Calculated properties

Calculations on the Si-B pair (Si$_{i}$–B$_{Si}$) in c-elemental silicon (charge 0, spin 1/2, about Cs symmetry, nucleus: Si with 4 Si at 2.34 to 2.35 Å, 3.48 Å from the atom with the most spin, mean of 2 alike) with HSE06 hybrid DFT (remark: this charge is never the stable one) yield a Voronoi atomic spin population ρ of 0.034 electrons, an integrated s spin density inside the atomic PAW sphere of 0.003 electrons, a N$_p$↑ − N$_p$↓ in the atom's PAW sphere of 0.008 electrons and an integrated d spin density inside the atomic PAW sphere of 0.002 electrons.